Simulation summary

1. the reaction Ru(EtCp)(dmpd)* → Ru(CH3C(CH)CHC(CH2)CH3)(EtCp)* + H* on Ru(0001) precovered with 3.8 NH per nm², 1.59 nm² cell, dmpd: 2,4-dimethylpentadienyl: rev-vdW-DF2 C–H distance in the transition state, breaking bond 1.46 Å, magnitude of the TS imaginary frequency with the slab atoms held fixed 456 cm⁻¹, net charge on the adsorbate at the saddle point (Bader partitioning) -0.35 e, zero-point energy correction to the forward activation energy -0.24 eV